Calculated properties

Mo$_2$RuPd in #139; r2SCAN; hyperbolic window width: 0.00 eV; average interband contribution to Im(ε) in the 800–2500 nm range: 45
LaZn$_{11}$Ga in #12; r2SCAN; hyperbolic window width: 0.00 eV; average interband contribution to Im(ε) in the 800–2500 nm range: 47
Y$_2$Pd$_2$Pt$_4$Si in #139; r2SCAN; hyperbolic window width: 0.00 eV; average interband contribution to Im(ε) in the 800–2500 nm range: 30
Y$_2$Ni$_3$RhGa$_4$ in #115; r2SCAN; hyperbolic window width: 0.00 eV; average interband contribution to Im(ε) in the 800–2500 nm range: 36
Pt2CuGe in Cmcm; r2SCAN; hyperbolic window width: 0.00 eV; average interband contribution to Im(ε) in the 800–2500 nm range: 30
CaLa3Ga4 in P4/mmm; r2SCAN; hyperbolic window width: 0.00 eV; average interband contribution to Im(ε) in the 800–2500 nm range: 30
SrCuZn$_6$ in #123; r2SCAN; hyperbolic window width: 0.00 eV; average interband contribution to Im(ε) in the 800–2500 nm range: 48
Ca$_2$CuZn$_7$ in #115; r2SCAN; hyperbolic window width: 0.00 eV; average interband contribution to Im(ε) in the 800–2500 nm range: 31
La2Cu3Si5 in Ibam; r2SCAN; hyperbolic window width: 0.00 eV; average interband contribution to Im(ε) in the 800–2500 nm range: 40
TbNi4Si in Cmmm; r2SCAN; hyperbolic window width: 0.00 eV; average interband contribution to Im(ε) in the 800–2500 nm range: 48
YPdSi$_2$ in #63; r2SCAN; hyperbolic window width: 0.00 eV; average interband contribution to Im(ε) in the 800–2500 nm range: 27
Ca$_2$IrPd$_3$As$_4$ in #115; r2SCAN; hyperbolic window width: 0.00 eV; average interband contribution to Im(ε) in the 800–2500 nm range: 37
La$_2$Pd$_3$PtSn$_4$ in #115; r2SCAN; hyperbolic window width: 0.00 eV; average interband contribution to Im(ε) in the 800–2500 nm range: 27
Y$_6$As$_3$TeS$_2$ in #12; r2SCAN; hyperbolic window width: 0.00 eV; average interband contribution to Im(ε) in the 800–2500 nm range: 3.7
Sc4NiPt2 in R-3m; r2SCAN; hyperbolic window width: 0.00 eV; average interband contribution to Im(ε) in the 800–2500 nm range: 32
NiRh5Al4 in P4/mmm; r2SCAN; hyperbolic window width: 0.00 eV; average interband contribution to Im(ε) in the 800–2500 nm range: 28